Simulation summary

KMgAlF<sub>6</sub> (Imma, orthorhombic) by r2SCAN+rVV10 -> lowest optical vibration at Γ -45 cm⁻¹, highest vibration at Γ, with the longitudinal shift 727 cm⁻¹
chalcopyrite lithium aluminum ditelluride by r2SCAN+rVV10 -> lowest optical vibration at Γ 53 cm⁻¹, highest vibration at Γ, with the longitudinal shift 358 cm⁻¹
LaBiO2Se (Cmcm) by r2SCAN+rVV10 -> lowest optical vibration at Γ 77 cm⁻¹, highest vibration at Γ, with the longitudinal shift 544 cm⁻¹, mean frequency of the polar vibrations 109 cm⁻¹
scheelite-type NaBiMo<sub>2</sub>O<sub>8</sub> (I-4, tetragonal) by r2SCAN+rVV10 -> lowest optical vibration at Γ 68 cm⁻¹, highest vibration at Γ, with the longitudinal shift 904 cm⁻¹
aluminum orthophosphate (I-43d, cubic) by r2SCAN+rVV10 -> lowest optical vibration at Γ 55 cm⁻¹, highest vibration at Γ, with the longitudinal shift 1253 cm⁻¹
Mg(ClO2)2 (P-1) by r2SCAN+rVV10 -> lowest optical vibration at Γ 42 cm⁻¹, highest vibration at Γ, with the longitudinal shift 929 cm⁻¹
Li<sub>7</sub>BaZn (Pmm2, orthorhombic) by GGA-PBEsol -> lowest optical vibration at Γ 46 cm⁻¹, highest vibration at Γ, without the longitudinal shift 364 cm⁻¹, frequency of Ba in step with its own copies 54 cm⁻¹
CsNaHfF<sub>6</sub> (Pnma, orthorhombic) by r2SCAN+rVV10 -> lowest optical vibration at Γ 25 cm⁻¹, highest vibration at Γ, with the longitudinal shift 598 cm⁻¹
Na<sub>4</sub>HgP<sub>2</sub> (R-3m, rhombohedral) by r2SCAN+rVV10 -> lowest optical vibration at Γ 52 cm⁻¹, highest vibration at Γ, with the longitudinal shift 377 cm⁻¹
K<sub>2</sub>PdSeS (C2/m, monoclinic) by r2SCAN+rVV10 -> lowest optical vibration at Γ 65 cm⁻¹, highest vibration at Γ, with the longitudinal shift 321 cm⁻¹
B<sub>2</sub>TeSe<sub>4</sub> (I4/m, tetragonal) by r2SCAN+rVV10 -> lowest optical vibration at Γ 99 cm⁻¹, highest vibration at Γ, with the longitudinal shift 713 cm⁻¹
Zn<sub>2</sub>(NH<sub>2</sub>)F<sub>3</sub> (P2<sub>1</sub>/m, monoclinic) by r2SCAN+rVV10 -> lowest optical vibration at Γ 51 cm⁻¹, highest vibration at Γ, with the longitudinal shift 3536 cm⁻¹, mean frequency of the polar vibrations 115 cm⁻¹
LiRaBr<sub>3</sub> (I4/mcm, tetragonal) by r2SCAN+rVV10 -> lowest optical vibration at Γ 14 cm⁻¹, highest vibration at Γ, with the longitudinal shift 310 cm⁻¹, mean frequency of the polar vibrations 61 cm⁻¹
ReO<sub>2</sub>N (Cmcm, orthorhombic) by r2SCAN+rVV10 -> lowest optical vibration at Γ 69 cm⁻¹, highest vibration at Γ, with the longitudinal shift 1245 cm⁻¹, mean frequency of the polar vibrations 652 cm⁻¹
Cs<sub>2</sub>LiAlCl<sub>6</sub> (Fm-3m, cubic) by r2SCAN+rVV10 -> lowest optical vibration at Γ 65 cm⁻¹, highest vibration at Γ, with the longitudinal shift 371 cm⁻¹, mean frequency of the polar vibrations 114 cm⁻¹
Sr<sub>3</sub>As<sub>10</sub>P<sub>4</sub> (P2<sub>1</sub>/c, monoclinic) by r2SCAN+rVV10 -> lowest optical vibration at Γ 31 cm⁻¹, highest vibration at Γ, with the longitudinal shift 362 cm⁻¹
KPbLaCl<sub>6</sub> (P-6, hexagonal) by r2SCAN+rVV10 -> lowest optical vibration at Γ 15 cm⁻¹, highest vibration at Γ, with the longitudinal shift 253 cm⁻¹, mean frequency of the polar vibrations 17 cm⁻¹
YTeCl (Pmmn, orthorhombic) by r2SCAN+D4 -> lowest optical vibration at Γ 53 cm⁻¹, highest vibration at Γ, with the longitudinal shift 264 cm⁻¹
RbTaWO<sub>6</sub> (Imma, orthorhombic) by r2SCAN+rVV10 -> lowest optical vibration at Γ -143 cm⁻¹, highest vibration at Γ, with the longitudinal shift 973 cm⁻¹
NaCuO (I4/mmm, tetragonal) by r2SCAN+rVV10 -> lowest optical vibration at Γ 74 cm⁻¹, highest vibration at Γ, with the longitudinal shift 652 cm⁻¹, lowest polar vibration 155 cm⁻¹, static birefringence 0.38
Bi<sub>2</sub>InS<sub>4</sub>Cl (C2/m, monoclinic) by r2SCAN+rVV10 -> lowest optical vibration at Γ 38 cm⁻¹, highest vibration at Γ, with the longitudinal shift 300 cm⁻¹, mean frequency of the polar vibrations 87 cm⁻¹
RbB2F7 (P1) by r2SCAN+rVV10 -> lowest optical vibration at Γ 35 cm⁻¹, highest vibration at Γ, with the longitudinal shift 1303 cm⁻¹
Rb2AgNbTe4 (Fddd) by r2SCAN+rVV10 -> lowest optical vibration at Γ 15 cm⁻¹, highest vibration at Γ, with the longitudinal shift 266 cm⁻¹
stannous sulfide (P2<sub>1</sub>/m, monoclinic) by r2SCAN+rVV10 -> lowest optical vibration at Γ 50 cm⁻¹, highest vibration at Γ, with the longitudinal shift 280 cm⁻¹
zinc-blende CdTe (F-43m) by r2SCAN+rVV10 -> lowest optical vibration at Γ 140 cm⁻¹, highest vibration at Γ, with the longitudinal shift 166 cm⁻¹
o-phosphorus(V) oxide by r2SCAN+rVV10 -> lowest optical vibration at Γ 87 cm⁻¹, highest vibration at Γ, with the longitudinal shift 1409 cm⁻¹
HgVO3 (C2/m) by r2SCAN+rVV10 -> lowest optical vibration at Γ 44 cm⁻¹, highest vibration at Γ, with the longitudinal shift 976 cm⁻¹, least principal static permittivity 11.31
Sn<sub>2</sub>TeI<sub>2</sub> (R-3m, rhombohedral) by r2SCAN+rVV10 -> lowest optical vibration at Γ 40 cm⁻¹, highest vibration at Γ, with the longitudinal shift 144 cm⁻¹, mean frequency of the polar vibrations 41 cm⁻¹
Cs<sub>2</sub>TiS<sub>3</sub> (Cmcm, orthorhombic) by r2SCAN+rVV10 -> lowest optical vibration at Γ 43 cm⁻¹, highest vibration at Γ, with the longitudinal shift 477 cm⁻¹
LaBi<sub>3</sub>S<sub>6</sub> (Pmn2<sub>1</sub>, orthorhombic) by r2SCAN+rVV10 -> lowest optical vibration at Γ 32 cm⁻¹, highest vibration at Γ, with the longitudinal shift 314 cm⁻¹, mean frequency of the polar vibrations 73 cm⁻¹
ordered Rb<sub>0.5</sub>Li<sub>0.5</sub>Cl (Cmcm, orthorhombic) by r2SCAN+rVV10 -> lowest optical vibration at Γ 31 cm⁻¹, highest vibration at Γ, with the longitudinal shift 425 cm⁻¹, mean frequency of the polar vibrations 39 cm⁻¹
Ag2CdGeS4 (Pmn21) by r2SCAN+rVV10 -> lowest optical vibration at Γ 27 cm⁻¹, highest vibration at Γ, with the longitudinal shift 408 cm⁻¹